First-principles data

HSE predicts that a •N≡Si2Ga dangling bond with an added F, near the interface of Si3N4 on polar-face Al0.25Ga0.75N (1.3 Å into the amorphous Si3N4 from interface 1, the metal face, (0001), of Al0.25Ga0.75N against Si3N4) (remark: one site in one model; one charge is only metastable; the glass itself may hold the carrier; a lower structure may be missing; the passivant also bonds to other atoms; the passivant doesn't stay bonded at the defect; the defect moves or rebonds away from this site; this method missed its lab check) has an Et − Ev (0/-1), Al0.25Ga0.75N of 0.52 eV.